Computed values

| formula | symmetry | system | method | remark | D(E) averaged from about 0.4 eV below to about 0.4 eV above EF [states/eV per atom] |
|---|---|---|---|---|---|
| NbW3Se6Te2 | Pm | neutral interstitial Li atom, 24-site supercell | MS1 | doubtful: the cells may differ in a second way, such as a distortion that only some of them made, so their differences needn't come from the stated change | 0.207 |